Computed values

compound	case	functional	result
a 2-atom In cluster on Si(111), with one CH3 on each top Si atom	lowest flat-lying form	r²SCAN+rVV10	shortest In-In distance within the cluster 3.02 Å; shortest distance to a surface H atom 2.88 Å; net Bader charge on the cluster 0.05 e; net Hirshfeld spin moment on the cluster 1.8 μB; adhesion energy against the free cluster frozen in this shape (positive if bound) 0.46 eV
cluster of 4 In atoms on a MoSe2 monolayer	most stable flat-lying geometry	r²SCAN+rVV10	shortest In-In distance within the cluster 2.98 Å; shortest distance to a surface Se atom 2.85 Å; net Bader charge on the cluster 0.63 e; net Hirshfeld spin moment on the cluster 0.0 μB; adhesion energy against the free cluster frozen in this shape (positive if bound) 1.96 eV